At the r2SCAN meta-GGA level, cubic Ag₃TaSe₄ in P4̄3m (remark: doubtful) shows an effective mass of electrons of 0.56 m_0.
According to HSE06 hybrid DFT, cubic BaPdO₃ in Pm3̄m (remark: doubtful: it includes the strain energy of another functional's geometry) has a total energy with respect to the P63mc structure of 230.9 meV atom⁻¹.
At the evGW0@r2SCAN level, rhombohedral PdZnF₆ in R3̄ shows a theoretical direct band gap of 5.205 eV.
At the DFT (PBEsol) level, triclinic TaNb₄ in P1̄ shows an a-axis length of 2.839 Å, a length of lattice vector b of 4.610 Å, a cell parameter along the c axis of 7.172 Å, a density ρ of 10.45 g/cm³, an average nearest-neighbour interatomic distance of 2.808 Å and a mean separation ⟨d⟩ between tantalum and its 8 closest neighbors of 2.841 Å.